formula  symmetry  case  functional  remark  result
Si/Ce co-substituted Pca2₁ ZrO₂ (Si on 3.12% of cation sites, Ce on 3.12% of cation sites)  -  stress-free, Zr₃₀SiCeO₆₄ SQS supercell, one configuration  HSE06 hybrid DFT  not checked against measurements  theoretical band gap Eg (counting any defect levels) 4.15 eV
monoclinic (P21/c) Hf0.25Zr0.75O2 with Y on 12.5% of the cation sites and compensating vacancies on 3.12% of the O sites  -  stress-free, one quasi-random Zr21Hf7Y4O62 cell  HSE06 on r²SCAN+rVV10 geometries  not checked against measurements  theoretical band gap Eg (counting any defect levels) 5.13 eV
cadmium-doped wurtzite ZnO (8.33% of cation sites)  -  (0001) epitaxial film, biaxial strain of -2%, alloy modelled by one Zn₄₄Cd₄O₄₈ SQS, spatially uniform P reversal passing through hexagonal BN-like layers  HSE06 on r²SCAN+rVV10 geometries  -  theoretical band gap Eg (at the transition state) 2.34 eV
perovskite SrTiO₃/CaTiO₃ (110) superlattice  -  P1̄ symmetry, alternating blocks of 2 and 2 cation planes, mechanically free  HSE06 on r²SCAN+rVV10 geometries  not checked against measurements  theoretical band gap Eg 3.79 eV
CuInP₂Se₆ monolayer isostructural with monolayer CuInP₂S₆  -  at -4% biaxial strain, relaxed from a polar start, dipole pointing down  PBEsol with spin-orbit coupling  not checked against measurements; it has no polar well  theoretical band gap Eg 0.70 eV
rock salt-type AlN:In,Gd (4.17% In, 4.17% Gd, relative to all cations)  -  stress-free, Al₄₄In₂Gd₂N₄₈ SQS supercell, one configuration  HSE06 on r²SCAN+rVV10 geometries  this method missed its lab check; 4f levels left out  theoretical band gap Eg (counting any defect levels) 4.85 eV
orthorhombic Zr₄Ba₅O₁₃  Ccce, No. 68  -  HSE06 on r²SCAN+rVV10 geometries  its symmetry isn't settled  theoretical band gap Eg 4.72 eV
Zn-Ge co-doped wurtzite GaN with 25% Zn and 25% Ge on the cation sites  -  unstressed, one Ga₂₄Zn₁₂Ge₁₂N₄₈ SQS, uniform polarity inversion across the flat-layer hexagonal state  HSE06 on r²SCAN+rVV10 geometries  -  theoretical band gap Eg (at the transition state) 1.64 eV
vacancy-compensated Ho-doped Pca2₁ HfO₂, Ho on 12.5% of cation sites and vacancies on 3.12% of O sites  -  stress-free, Hf₂₈Ho₄O₆₂ SQS supercell, one configuration  HSE06 on r²SCAN+rVV10 geometries  not checked against measurements; 4f levels left out  theoretical band gap Eg (counting any defect levels) 5.41 eV
perovskite SrZrO₃ supercell of 8 formula units with 1 Sr replaced by Bi and another 1 by Li  -  most stable configuration found, stress-free, Pm symmetry  DD-PBE0 on r²SCAN+rVV10 geometries  not checked against measurements  theoretical band gap Eg 5.48 eV
barium-doped Hf₀.₇₅Zr₀.₂₅O₂, monoclinic P21/c polymorph, 3.12% cation-site substitution, 1.56% of O sites vacant as compensation  -  stress-free, Hf₂₃Zr₈BaO₆₃ SQS supercell, one configuration  HSE06 on r²SCAN+rVV10 geometries  not checked against measurements  theoretical band gap Eg (counting any defect levels) 5.43 eV
AlN (wurtzite, overall cation-site occupancy: Mg 12.5%, Hf 12.5%, adjacent basal planes filled with dopants in turn)  -  free of stress, Al₃₆Mg₆Hf₆N₄₈ per cell, coherent 180° polarization switching through the hexagonal layered form  HSE06 on r²SCAN+rVV10 geometries  -  theoretical band gap Eg (at the transition state) 3.90 eV